With rev-vdW-DF2, we obtain for In replacing one Ni atom at a depth of 3.8 Å in Ni-terminated δ-Ni2Si(100) (unit cell with b < a < c, In leaves the site during geometry optimization) (remark: a host atom moved far off its site) a height of In relative to the top atomic plane of the clean surface of -1.89 Å, an off-site relaxation distance of indium of 1.95 Å, a d_min(In–Ni) of 2.47 Å, a d_min(In–Si) of 2.66 Å, a net Bader charge of In of 0.45 e and a maximum host-atom displacement of 1.40 Å. Calculations on substitutional In (Si site, 1.4 Å deep) in Si-terminated RhSi(011) (MnP prototype) (unit cell with b < a < c, In leaves the site during geometry optimization) with rev-vdW-DF2 yield a height of In relative to the top atomic plane of the clean surface of 0.79 Å, an off-site relaxation distance of indium of 2.16 Å, a d_min(In–Rh) of 2.64 Å, a d_min(In–Si) of 2.71 Å, a net Bader charge of In of 0.44 e and a maximum host-atom displacement of 0.95 Å. With rev-vdW-DF2, we obtain for a single In_Si defect 3.1 Å beneath the Si-terminated (111) surface of C54-TiSi2 (cell edges a₀ < b₀ < c₀) (remark: the clean surface is partly reconstructed) a height of In relative to the top atomic plane of the clean surface of -3.03 Å, an off-site relaxation distance of indium of 0.09 Å, a d_min(In–Si) of 2.66 Å, a d_min(In–Ti) of 2.70 Å, a net Bader charge of In of -0.13 e and a maximum host-atom displacement of 0.22 Å. Calculations on In in place of one Cu atom 4.1 Å below the Cu(111) surface with rev-vdW-DF2 yield a height of In relative to the top atomic plane of the clean surface of -4.08 Å, an off-site relaxation distance of indium of 0.06 Å, a d_min(In–Cu) of 2.61 Å, a net Bader charge of In of 0.37 e and a maximum host-atom displacement of 0.16 Å. Calculations on In in place of one W atom 4.4 Å below the W(110) surface with rev-vdW-DF2 yield a height of In relative to the top atomic plane of the clean surface of -4.41 Å, an off-site relaxation distance of indium of 0.01 Å, a d_min(In–W) of 2.81 Å, a net Bader charge of In of 0.09 e and a maximum host-atom displacement of 0.09 Å. With rev-vdW-DF2, we obtain for In in place of one Al atom 2.3 Å below the Al-terminated θ-CuAl2(001) surface a height of In relative to the top atomic plane of the clean surface of -2.29 Å, an off-site relaxation distance of indium of 0.08 Å, a d_min(In–Cu) of 2.65 Å, a d_min(In–Al) of 2.76 Å, a net Bader charge of In of -0.20 e and a maximum host-atom displacement of 0.15 Å. With rev-vdW-DF2, we obtain for In substituting for one Si atom at a depth of 1.9 Å in Si-terminated NbSi2(10-12) (remark: not fully relaxed) a height of In relative to the top atomic plane of the clean surface of -1.84 Å, an off-site relaxation distance of indium of 0.07 Å, a d_min(In–Si) of 2.67 Å, a d_min(In–Nb) of 2.70 Å, a net Bader charge of In of -0.07 e and a maximum host-atom displacement of 0.41 Å. With rev-vdW-DF2, we obtain for one In atom filling a single Si vacancy 2.5 Å beneath the Ni/Si-terminated (111) facet of NiSi (unit cell with b < a < c) a height of In relative to the top atomic plane of the clean surface of -2.28 Å, an off-site relaxation distance of indium of 0.22 Å, a d_min(In–Ni) of 2.49 Å, a d_min(In–Si) of 2.80 Å, a net Bader charge of In of 0.52 e and a maximum host-atom displacement of 0.47 Å. Calculations on a single In_Al defect in the first atomic layer of NiAl(110) (Al/Ni termination) with rev-vdW-DF2 yield a height of In relative to the top atomic plane of the clean surface of 0.45 Å, an off-site relaxation distance of indium of 0.45 Å, a d_min(In–Ni) of 2.63 Å, a d_min(In–Al) of 2.95 Å, a net Bader charge of In of 0.24 e and a maximum host-atom displacement of 0.07 Å. Calculations on In_Ir in Ir(100) (site depth 1.8 Å) with rev-vdW-DF2 (remark: the real surface reconstructs, unlike this one) yield a height of In relative to the top atomic plane of the clean surface of -1.84 Å, an off-site relaxation distance of indium of 0.01 Å, a d_min(In–Ir) of 2.73 Å, a net Bader charge of In of 0.94 e and a maximum host-atom displacement of 0.07 Å. Calculations on In-substituted Ta(110) (one host atom replaced in the top layer) with rev-vdW-DF2 yield a height of In relative to the top atomic plane of the clean surface of 0.35 Å, an off-site relaxation distance of indium of 0.35 Å, a d_min(In–Ta) of 3.01 Å, a net Bader charge of In of -0.42 e and a maximum host-atom displacement of 0.13 Å. Calculations on a single In_Mo defect on a site 2.3 Å under the stepped (321) surface of Mo with rev-vdW-DF2 yield a height of In relative to the top atomic plane of the clean surface of -2.32 Å, an off-site relaxation distance of indium of 0.03 Å, a d_min(In–Mo) of 2.78 Å, a net Bader charge of In of 0.05 e and a maximum host-atom displacement of 0.32 Å. With rev-vdW-DF2, we obtain for one indium atom incorporated on the iridium sublattice of IrSi at 0.8 Å below the silicon-terminated (011) face (unit cell with b < a < c, In leaves the site during geometry optimization) a height of In relative to the top atomic plane of the clean surface of 0.97 Å, an off-site relaxation distance of indium of 1.92 Å, a d_min(In–Ir) of 2.77 Å, a d_min(In–Si) of 2.88 Å, a net Bader charge of In of 0.46 e and a maximum host-atom displacement of 0.25 Å. With rev-vdW-DF2, we obtain for In substituting for one Si atom at a depth of 4.6 Å in Si-terminated NiSi2(111) a height of In relative to the top atomic plane of the clean surface of -4.56 Å, an off-site relaxation distance of indium of 0.06 Å, a d_min(In–Ni) of 2.49 Å, a d_min(In–Si) of 2.76 Å, a net Bader charge of In of 0.48 e and a maximum host-atom displacement of 0.21 Å. With rev-vdW-DF2, we obtain for In in place of one Mo atom 3.1 Å below the Si-terminated tetragonal MoSi2(112) surface (remark: metastable, as a structure with a displaced host atom lies lower) a height of In relative to the top atomic plane of the clean surface of -2.72 Å, an off-site relaxation distance of indium of 0.36 Å, a d_min(In–Si) of 2.75 Å, a d_min(In–Mo) of 2.99 Å, a net Bader charge of In of 0.40 e and a maximum host-atom displacement of 1.09 Å.